DFT results

| compound | space group | case | method | calculated smallest valence-to-conduction band gap at the same k-point [eV] |
|---|---|---|---|---|
| ScInSb2S6 | R3m | -1.5% biaxial strain in the (0001) plane | GW (G0W0 from PBEsol) | 1.220 |